Crystal; Symmetry; Case; Theory; Cell volume per atom [Å^3/atom]
Pt9LiAg2; P-3m1; -0.8% biaxial strain in the (0001) plane; r²SCAN; 15
intermetallic RuIn2; P4/mmm; -; r2SCAN+SOC; 21